At the PBEsol level, substitutional Zn at the Rh site of the Σ5 (310)[001] symmetric tilt grain boundary in CsCl-type RhAl (one solute atom per 0.84 nm²) (remark: not checked against measurements) shows a change in Griffith work of interfacial separation per solute atom (Rice-Wang, negative if embrittling), solute at the energetically preferred site on either fracture surface of -1.70 eV.